Simulation summary

r²SCAN ΔSCF on r²SCAN+rVV10 geometries run on bare β-Ga2O3(010), surface Ga atom (bonded to 4 O, and to N of the adsorbate; 0.2 Å below the adsorbate-free surface's top heavy atom) beside reacted SiMe2(NMe2)2 (split into C4H12NSi (on Ga and O) and C2H6N (on Ga)), coverage 0.73 per nm² (remark: its lab check passed, but had no case like this; the surface is metastable, as it has a lower form; its calibration, in a metal, may not carry over; other products may be lower) finished: core-level Ga 2p3/2 binding energy (from the vacuum level of the adsorbate-free surface, calibrated to one measured line) = 1123.16 eV